Q: What does HSE06 ΔSCF on r²SCAN+rVV10 geometries give for a surface O atom (bonded to H and 3 Y; 0.2 Å above the adsorbate-free surface's top heavy atom) beside reacted acetic acid (split into C2H3O2 (on Y) and H (on O)) on clean Y2O3(111) (bixbyite, space group Ia-3) (adsorbed at an areal density of 0.52/nm²) (remark: its lab check passed, but had no case like this; other products may be lower)?
A: The E_B(O 1s) (adsorbate-free surface E_vac = 0, calibrated to one experimental line) is 536.50 eV and the ΔBE(O 1s) vs. the substrate peak is 2.75 eV.

Task: estimate the LAK ΔSCF on r²SCAN geometries result for an O atom (bonded to 3 Ti at 2.10 to 2.40 Å and 2 Zr at 2.17 to 2.32 Å; 2.9 Å from the defect's centre; 1.5 Å outside the electrode's outer plane that the polarization points away from) at F on O's site (1.3 Å outside the electrode's outer plane that the polarization points away from) in a stack of TiN(111)/o-Hf0.5Zr0.5O2/TiN(111) capacitor with 5.6 excess O atoms/nm² (remark: atoms' shifts narrowly missed their lab check; one small model of the interface; the oxide has a head-to-head domain wall; the oxide's binding energies are probably too high).
Answer: O 1s core-level binding energy referenced to E_F and calibrated against one experimental peak 531.43 eV

Task: estimate the r²SCAN ΔSCF on r²SCAN+rVV10 geometries result for a surface O atom (bonded to H and Zn, and to Mo of the adsorbate; 0.7 Å above the adsorbate-free surface's top heavy atom) beside the adsorbed product of the step O-H* + MoO2Cl2 → O-MoO2Cl* + HCl on hydroxylated wurtzite ZnO(0001) surface with 5.6 OH per nm² in bridge sites (adsorbed at an areal density of 0.92/nm²) (remark: its lab check passed, but had no case like this; the slab has an unscreened polarization field; the slab's own field lowers the top's lines by roughly 0.2 eV against the substrate's; the product may have lower forms).
Answer: E_B(O 1s) (adsorbate-free surface E_vac = 0, calibrated to one experimental line) 535.50 eV, ΔBE(O 1s) vs. the substrate peak 2.23 eV and initial-state contribution to the substrate-referenced oxygen 1s binding-energy shift 1.16 eV

Q: What does PBEsol ΔSCF on r²SCAN+rVV10 geometries give for a surface O atom (bonded to Hf, and to Hf of the adsorbate; accepting an H bond from O; level with the adsorbate-free surface's top heavy atom) beside the adsorbed product of the step O-Hf(NEtMe)3* + O3 → O-Hf(NEtMe)2(NMeCHMe-OOOH)* (earlier: Hf(NEtMe)4 binds at O-H and loses NEtMe as HNEtMe) on hydroxylated m-HfO2(-111) with terminal and bridging OH coverages of 2.3 and 2.3 nm⁻² (adsorbed at an areal density of 0.76/nm²) (remark: its lab check passed, but had no case like this; the product may have lower forms)?
A: The E_B(O 1s) (adsorbate-free surface E_vac = 0, calibrated to one experimental line) is 535.23 eV and the ΔBE(O 1s) vs. the substrate peak is -0.12 eV.

Q: What does r²SCAN ΔSCF on r²SCAN+rVV10 geometries give for an O atom (in C3H6O2; bonded to H and C) of reacted EtCOOH (inserted into a surface Si-Si bond) on Si(100)-(2×1) slab with one OH at the same end of every dimer in a row and one H at the opposite end (adsorbed at an areal density of 0.85/nm²) (remark: other products may be lower)?
A: The E_B(O 1s) (adsorbate-free surface E_vac = 0, calibrated to one experimental line) is 537.17 eV.

Q: What does HSE06 ΔSCF on r²SCAN+rVV10 geometries give for a surface O atom (bonded to 2 Ti, and to Si of the adsorbate; 0.2 Å above the adsorbate-free surface's top heavy atom) beside the adsorbed product of the step SiMe3(NMe2) → SiMe3* + NMe2* on bare anatase TiO2(101) (coverage 0.86 per nm²) (remark: its lab check passed, but had no case like this; the product may have lower forms)?
A: The E_B(O 1s) (adsorbate-free surface E_vac = 0, calibrated to one experimental line) is 536.51 eV and the ΔBE(O 1s) vs. the substrate peak is 0.87 eV.

Q: What does HSE06 ΔSCF on r²SCAN+rVV10 geometries give for an O atom (in CH3O3S; bonded to S; accepting an H bond from O; one of 2 alike) of reacted MeSO3H (split into CH3O3S (on Al) and H (on O)) on a-Al2O3 functionalized with OH at 7.2 groups/nm² (adsorbed at an areal density of 0.90/nm²) (remark: its lab check passed, but had no case like this; one small patch, and a learned potential made the glass; the surface is metastable, as it has a lower form; other products may be lower)?
A: The E_B(O 1s) (adsorbate-free surface E_vac = 0, calibrated to one experimental line) is 537.40 eV and the ΔBE(O 1s) vs. the substrate peak is 1.41 eV.

Q: What does HSE06 ΔSCF on r²SCAN+rVV10 geometries give for an O atom (in O2; bonded to O, and to C of the surface) of reacted O2 (turned into CH3O2 (with CH3 from the slab, on Si)) on amorphous SiO2 surface with Si-CH3 species at an areal density of 4.1 nm⁻² (adsorbed at an areal density of 0.69/nm²) (remark: its lab check passed, but had no case like this; one small patch, and a learned potential made the glass; other products may be lower; less sure, as electrons probably drifted into a level that the hole pulls down)?
A: The E_B(O 1s) (adsorbate-free surface E_vac = 0, calibrated to one experimental line) is 539.33 eV and the ΔBE(O 1s) vs. the substrate peak is 2.05 eV.